Sc4Ge4NO2F27 [Pm]
functional: HSE06 hybrid DFT
theoretical energy gap including spin-orbit interaction: 2.32 eV